{"formula": "hexagonal SrHgPb", "sg": "#186", "xc": "mBEEF", "remark": "doubtful: it includes the strain energy of another functional's geometry", "heat of formation [eV per atom]": -0.64}
{"formula": "(010)-oriented monoclinic Sc₄BBrCl₄ surface", "sg": "#12", "case": "3.6 Å thick film", "xc": "HSEsol", "CBM depth below vacuum [eV]": 2.46}
{"formula": "(101)-oriented tetragonal InGa₂Sn surface", "sg": "#129", "case": "4.1 Å thick film", "xc": "PBEsol", "avg. NN distance r_NN [Å]": 2.853, "separation of the film's two opposite outermost atomic planes [Å]": 3.723, "shortest interatomic contact [Å]": 2.731}
{"formula": "tetragonal KFeO₂", "sg": "#122", "case": "substitutional lead on the iron site, site fraction 1/8", "xc": "HSE06", "remark": "doubtful", "ΔE_sub [eV]": 3.49}
{"formula": "In6GaP5As2", "sg": "Cm", "case": "Sb substituting for As (site 1 of 2), 1 in 6", "xc": "r2SCAN", "length of lattice vector a [Å]": 7.250, "lattice constant b [Å]": 4.186, "c-axis lattice parameter [Å]": 24.12, "average of the 4 shortest interatomic distances from the doping site [Å]": 2.747, "lattice volume change on a per-atom basis [%]": 1.095}
{"formula": "Rh2O3(II)-type Al₂O₃", "case": "substitutional zinc on the aluminum site, site fraction 1/16", "xc": "AM05", "remark": "doubtful: it includes the strain energy of another functional's geometry", "ΔE_sub [eV]": 5.47}
{"formula": "tetragonal MgY₄Te₅", "sg": "#87", "xc": "r²SCAN+SOC", "DOS within ~0.2 eV of E_F [states/eV per atom]": 0.561}
{"formula": "Cu2ZnSiS4", "sg": "Pc", "case": "Ge substituting for Si, 1 in 4", "xc": "optPBE-vdW", "remark": "doubtful: it includes the strain energy of another functional's geometry", "ΔE_sub [eV]": 0.87}
{"formula": "(110)-oriented tetragonal HfTa₅Mo₄ surface", "sg": "#123", "case": "4.5 Å thick film", "xc": "r²SCAN+rVV10", "workfunction [eV]": 4.55}
{"formula": "monoclinic BiTeO₄", "sg": "#9", "xc": "HSE06", "calculated largest gap near E_F [eV]": 3.827, "calculated HOMO-LUMO energy gap ΔE_HL [eV]": 3.827}
{"formula": "YScZn6", "sg": "P4/mmm", "case": "Ga substituting for Zn (next to 8 Zn), 1 in 24", "xc": "r2SCAN", "ΔE_sub [eV]": 0.14}
{"formula": "RhPt2Ga2", "sg": "P-3m1", "case": "neutral Ga-on-Pt antisite, 45-atom cell", "xc": "r2SCAN", "DOS within ~0.4 eV of E_F [states/eV per atom]": 0.238}
{"formula": "trigonal ordered Ta₀.₅Nb₀.₅N", "sg": "#164", "xc": "PBEsol", "heat of formation [eV per atom]": -1.19}
{"formula": "monoclinic CdZnSiO₄", "sg": "#10", "xc": "PBEsol", "average bond length from Cd to its 7 closest atoms [Å]": 2.358}
{"formula": "zinc-blende CdSe", "sg": "F-43m", "case": "Ru substituting for Cd, 1 in 16", "xc": "HSE06", "remark": "doubtful: it includes the strain energy of another functional's geometry", "ΔE_sub [eV]": 3.04}
{"formula": "monoclinic SiS₂", "sg": "#14", "case": "substitutional palladium on the silicon site, site fraction 1/12", "xc": "vdW-DF-C09", "calculated largest gap near E_F [eV]": 1.213, "calculated HOMO-LUMO energy gap ΔE_HL [eV]": 0.648}
{"formula": "orthorhombic CoAsO₄", "sg": "#30", "case": "neutral cobalt vacancy, 48-atom supercell, referenced to the pure elements", "xc": "PBEsol", "formation energy [eV]": 4.13}
{"formula": "(100)-oriented tetragonal Ba₂MgF₆ surface", "sg": "#139", "case": "4.0 Å thick film", "xc": "PBEsol", "VBM depth below vacuum [eV]": 8.03}
{"formula": "Mn5Fe7Co2Ge2", "sg": "Pm", "xc": "MACE-MPA-0 (machine-learned potential)", "cell volume per atom [Å^3/atom]": 11.8}
{"formula": "tetragonal TiPt₆In", "sg": "#123", "case": "neutral titanium vacancy, 32-atom supercell, referenced to the pure elements", "xc": "r2SCAN", "formation energy [eV]": 4.67}
{"formula": "rhombohedral Po₂Bi₂S", "sg": "#166", "xc": "r²SCAN+D3(BJ)", "heat of formation [eV per atom]": -0.28}
{"formula": "orthorhombic ScOCl", "sg": "#59", "case": "free-standing 2D crystal, layer number N = 1", "xc": "r²SCAN+rVV10", "VBM depth below vacuum [eV]": 8.71}
{"formula": "Pd2Au8Al", "sg": "P-1", "case": "neutral Au vacancy (site 1 of 4), 33-atom cell", "xc": "HISS", "DOS within ~0.4 eV of E_F [states/eV per atom]": 0.266}
{"formula": "hexagonal Ni₇B₃", "sg": "#186", "case": "neutral boron vacancy, nickel-rich, 40 atoms/cell", "xc": "SevenNet-l3i5 (machine-learned potential)", "formation energy [eV]": 0.09}
{"formula": "α-Ga2O3", "sg": "R-3c", "case": "(0001) surface, 9.0 Å film", "xc": "PBEsol", "γ_surf [J m⁻²]": 1.11}
{"formula": "orthorhombic AuBiOS", "sg": "#67", "case": "substitutional nitrogen on the oxygen site, 12.5% N-doped", "xc": "PBEsol", "DOS within ~0.4 eV of E_F [states/eV per atom]": 0.141}
{"formula": "monoclinic Cu₂InAlO₄", "sg": "#12", "case": "neutral aluminum vacancy, 32-atom supercell, referenced to the pure elements", "xc": "r²SCAN+rVV10", "remark": "doubtful: it includes the strain energy of another functional's geometry", "formation energy [eV]": 9.15}
{"formula": "monoclinic PdNi₅Te₃Se₅", "sg": "#8", "xc": "mBEEF", "remark": "doubtful: it includes the strain energy of another functional's geometry", "enthalpy of mixing ΔH_mix from the F4̄3m end members PdNi₅Se₈ and PdNi₅Te₈ [meV atom⁻¹]": 15.84}
{"formula": "trigonal BaYZn₂Ge₂", "sg": "#164", "xc": "PBEsol", "lowest zone-center optical phonon frequency (negative if imaginary) [cm-1]": 54.79}
{"formula": "Ag3SnSe3", "sg": "R-3", "case": "neutral Se-on-Sn antisite, 28-atom cell", "xc": "PBEsol", "DOS within ~0.4 eV of E_F [states/eV per atom]": 0.286}
{"formula": "monoclinic PtPdNi₂Si₃Ge", "sg": "#6", "xc": "LDA", "remark": "doubtful: it includes the strain energy of another functional's geometry", "heat of formation [eV per atom]": -0.57}
{"formula": "Sc4Au3Sn", "sg": "R-3m", "xc": "PBEsol", "elastic constant C33 [GPa]": 159.4, "elastic constant C44 [GPa]": 27.55, "Poisson's ratio (Voigt–Reuss–Hill average)": 0.397, "polycrystalline longitudinal elastic wave velocity v_l [km/s]": 3.759, "transverse elastic wave velocity in the polycrystal [km/s]": 1.553, "Debye temperature (elastic) [K]": 193.9}